Computed values

Formula, Symmetry, Case, Theory, Remark, ΔEf [eV]
monoclinic Al2 Cu1 Ni1, "Cm, no. 8", "neutral antisite Ni on the Al sublattice (Ni_Al) (next to 9 Al and 3 Ni), 36-atom cell, from the pure elements", DFT (LDA), doubtful: it includes the strain energy of another functional's geometry, -0.27
SrMg6Sn2, P4/mmm, "neutral Sr vacancy, 36-atom cell, from the pure elements", BEEF-vdW, doubtful: it includes the strain energy of another functional's geometry, 2.48
HfSb2, P4/nmm, "neutral Hf vacancy, 24-atom cell, Sb-rich", PET-OMat-S (machine-learned potential), -, 1.28
monoclinic As4 S3 Sc8, "C2/m, no. 12", "neutral missing Sc atom (V_Sc) (next to 2 As and 3 S), 30-atom cell, from the pure elements", PET-MAD-S 1.6 (machine-learned potential), -, 2.38